{"formula": "C7H9ClN4O4S", "sg": "P-1, triclinic", "xc": "r2SCAN+rVV10", "minimum H–N interatomic distance [Å]": 1.01, "minimum C–H interatomic distance [Å]": 1.08, "minimum C–N interatomic distance [Å]": 1.29, "minimum O–Cl interatomic distance [Å]": 1.44, "minimum C–S interatomic distance [Å]": 1.68}